Calculated properties

Calculations on a Ga atom (bonded to 4 O; 3.93 Å from the defect) at an O vacancy holding one H (charge -1; as H on metal; the missing O was bonded to 3 In and 1 Ga; nearest metals Zn at 1.4 Å, In at 1.8 Å, In at 2.3 Å, Ga at 3.0 Å and Ga at 3.5 Å) in low-density a-InGaZnO4 model with ρ = 5.53 g·cm⁻³ with LAK on r2SCAN geometries (remark: such values missed their lab check; a learned potential made the glass; metals trap two of the electrons, and in HSE06 such forms are almost never as stable as charge +1; includes a lasting rearrangement of the glass) yield a ⁷¹Ga quadrupolar coupling constant C_Q of 19.0 MHz.
Calculations on isolated fluorine adatom on an unsupported 2H-WSe2 monolayer with r2SCAN+rVV10 (remark: not checked against measurements) yield a binding energy of the free neutral atom to the sheet (positive if bound) of 1.53 eV.